Within HSE06 on r2SCAN geometries, an O atom (bonded to 1 In and 2 Ga; 3.93 Å from the defect) at an O vacancy holding two H (charge 0; as two H on metals; the missing O was bonded to 1 In and 2 Ga; nearest metals Ga at 1.6 Å, Ga at 2.1 Å, In at 2.4 Å, Ga at 3.2 Å and Ga at 3.6 Å) in amorphous In-Ga-O with In:Ga = 1:5 (remark: such values missed their lab check; a learned potential made the glass) is found to have a C_Q(¹⁷O) of 5.38 MHz.